First-principles data

r²SCAN run on monoclinic O2Zr (space group P21/c, monoclinic), defect pair of a substitutional C impurity at the O site and H in an interstitial position, charge -1, on the O site with 4 Zr at 2.15 to 2.27 Å, atom: Zr with 6 O at 2.04 to 2.34 Å, 1 C at 2.19 Å and 1 H at 2.22 Å, 2.2 Å from the defect finished: Bader charge of Zr (ground state) = 2.53 e, change in the Bader charge of Zr (from the perfect crystal) = -0.13 e
HSE06 on r2SCAN geometries run on low-density amorphous structure of InGaZnO4 at 5.24 grams per cubic centimetre, O atom (neighbours Ga at 1.88 Å (which has 4 O), Ga at 1.92 Å (5 O), In at 2.11 Å (4 O); 3.41 Å from the defect) at an O vacancy (charge 0; the missing O was bonded to 2 In and 2 Zn; nearest metals In at 1.8 Å, In at 2.2 Å, Zn at 2.5 Å and Zn at 2.6 Å) (remark: such values missed their lab check; a learned potential made the glass) finished: quadrupole coupling C_Q of ¹⁷O = 3.64 MHz, field-gradient asymmetry η = 0.76
LDA run on wurtzite GaN doped with 16.7% In on the cation sites, film orientation (0001), +3% biaxial strain, Ga40In8N48 simulation cell, one quasi-random structure (remark: not checked against measurements) finished: lattice constant a = 3.307 Å, lattice constant c = 5.140 Å
r2SCAN+rVV10 run on TiN(100)-supported Ta_4 cluster (bare support), lowest-energy non-flat-lying structure finished: shortest Ta-Ta distance within the cluster = 2.57 Å, shortest distance to a surface N atom = 2.04 Å, net Bader charge on the cluster = 0.59 e, net Hirshfeld spin moment on the cluster = 3.8 μB, adhesion energy against the free cluster frozen in this shape (positive if bound) = 7.64 eV
LAK ΔSCF on r2SCAN geometries run on amorphous Ga2O3, Ga atom (neighbours O at 1.83, 1.83, 1.87 and 1.88 Å; nearest metal Ga at 2.91 Å; 2.17 Å from the defect) at an O vacancy (charge +2; the missing O was bonded to 4 Ga; nearest metals Ga at 2.1 Å, Ga at 2.2 Å, Ga at 2.3 Å, Ga at 2.4 Å and Ga at 3.3 Å) (remark: not checked against measurements; a learned potential made the glass; without the cell's charged background, about 0.2 eV higher per unit of positive charge) finished: core-level Ga 2p binding-energy shift (relative to its element's mean in the defect-free film) = 0.43 eV
ωB97X-D3(BJ) run on gaseous Mo(PhEt)(CO)2, name: dicarbonyl(ethylbenzene)molybdenum finished: zero-point energy = 4.805 eV
scalar-relativistic Hartree-Fock run on an isolated pair of neutral Ti and Kr atoms, lowest electronic state found, relative to the separate atoms (remark: not checked against measurements) finished: interaction energy (2 Å apart) = 4.691 eV, interaction energy (2.2 Å apart) = 2.654 eV, interaction energy (2.4 Å apart) = 1.624 eV, interaction energy (2.6 Å apart) = 1.075 eV, interaction energy (2.8 Å apart) = 0.754 eV, interaction energy (3 Å apart) = 0.542 eV
PBEsol run on wurtzite AlN doped with 16.7% B on the cation sites, zero pressure, single Al40B8N48 SQS realization, lowest switching path found with all atoms free to move independently, 48 f.u. (remark: not checked against measurements) finished: switching barrier = 79.1 meV per formula unit